Computed values

bare TiN(100), reaction [C2H5O]* + MoO2Cl2 → Cl* + [C2H5O]MoO2Cl at a full inhibitor layer of ethanol (bound by EtOH → C2H5O* + ½ H2; 6.7 per nm²), less one molecule per cell,, 1.78 nm² cell, gas at 10 Pa / transition-state theory on r2SCAN+rVV10 (remark: not checked against measurements; no saddle was found; the products lie above the transition state; with estimated vibrations) / decadic logarithm of the reaction probability per incident molecule at 400 °C: -0.3